Computed values

Q: What does r2SCAN+rVV10 give for a surface Co atom (bonded to 9 Co, and to C and W of the adsorbate; level with the adsorbate-free surface's top heavy atom; one of 2 alike) beside reacted W(CO)6 (split into C5O5W (on Co) and CO (on Co)) on bare Co(0001) (coverage 1.19 per nm²) (remark: other products may be lower)?
A: The shortest Co–Co bond length is 2.39 Å, the d<sub>max</sub>(Co–Co) is 2.58 Å, the r(Co_surf–C_ads) is 1.95 Å and the r(Co_surf–W_ads) is 2.52 Å.